Simulation summary

a NiPtV(110) slab in Pmmm, #47 (film thickness 4.3 Å) was studied in PBE, where its electronic density of states near the Fermi level (within about 0.2 eV) equals 0.754 states/eV per atom.
A 2D slab of α-Br3Ti (N = 2 layers) was studied in PBE+D3(BJ), where its electronic density of states near the Fermi level (within about 0.2 eV) equals 0.731 states/eV per atom, its spin polarization around the Fermi energy equals 99.99 % and its highest spin moment of any atom equals 0.757 μ_B.
a NbSi4W(100) slab in Cmmm, #65 (film thickness 9.1 Å) was studied in PBEsol, where its electronic density of states near the Fermi level (within about 0.2 eV) equals 0.562 states/eV per atom.
Within PW91, the (11-20) surface of NiCo2Ge2 in P3m1 (5.7 Å film) is found to have an electronic density of states near the Fermi level (within about 0.2 eV) of 1.080 states/eV per atom.
Within PBEsol, a GaMn(001) slab in P2_13, #198 (film thickness 9.4 Å) is found to have an electronic density of states near the Fermi level (within about 0.2 eV) of 0.791 states/eV per atom, a spin polarization around the Fermi energy of -37.99 % and a highest spin moment of any atom of 3.183 μ_B.
MoReSe4 in Cm, #8 was studied in PBE+D3(BJ), where its electronic density of states near the Fermi level (within about 0.2 eV) equals 0.409 states/eV per atom.
Within PBEsol, Nb3V in Pmma, #51 is found to have an electronic density of states near the Fermi level (within about 0.2 eV) of 1.427 states/eV per atom, a shear modulus (VRH average) of 35.71 GPa, a Young's modulus E in the Hill approximation of 100.6 GPa, a Poisson's ratio (Voigt–Reuss–Hill average) of 0.408, an isotropic aggregate VP of 5.263 km s⁻¹ and a transverse wave speed cT in a polycrystalline solid of 2.070 km s⁻¹.
Within r2SCAN, a GdPdRuSi2(100) slab in I-4m2, #119 (film thickness 4.1 Å) (remark: doubtful) is found to have an electronic density of states near the Fermi level (within about 0.2 eV) of 0.575 states/eV per atom and a spin polarization around the Fermi energy of 19.65 %.
a HfN3Ti2(10-10) slab in P-3m1, #164 (film thickness 5.3 Å) was studied in PBEsol, where its electronic density of states near the Fermi level (within about 0.2 eV) equals 0.534 states/eV per atom.
Within PBEsol, S2TaTi in Imm2, #44 is found to have an electronic density of states near the Fermi level (within about 0.2 eV) of 0.563 states/eV per atom and a mean Fermi speed of 4.153 10⁵ m/s.
Within rev-vdW-DF2, an Ir2Si2Zn(0001) slab in P-3m1, #164 (film thickness 11.0 Å) is found to have an electronic density of states near the Fermi level (within about 0.2 eV) of 0.305 states/eV per atom.
an AuTl2(101) slab in I4/mcm, #140 (film thickness 11.4 Å) was studied in optB88-vdW (remark: doubtful), where its electronic density of states near the Fermi level (within about 0.2 eV) equals 0.367 states/eV per atom.
Within PBE, CdTi2 in I4/mmm, #139 is found to have an electronic density of states near the Fermi level (within about 0.2 eV) of 0.668 states/eV per atom and a mean Fermi speed of 2.676 10⁵ m/s.
Within PBE, a MoTaW(010) slab in Fmm2, #42 (film thickness 6.9 Å) is found to have an electronic density of states near the Fermi level (within about 0.2 eV) of 0.968 states/eV per atom.
a CHf2O(10-10) slab in R-3m, #166 (film thickness 5.6 Å) was studied in PBE, where its electronic density of states near the Fermi level (within about 0.2 eV) equals 0.495 states/eV per atom.
Within revPBE, a GeNiPtSi(010) slab in Pmc2_1, #26 (film thickness 6.0 Å) is found to have an electronic density of states near the Fermi level (within about 0.2 eV) of 0.628 states/eV per atom.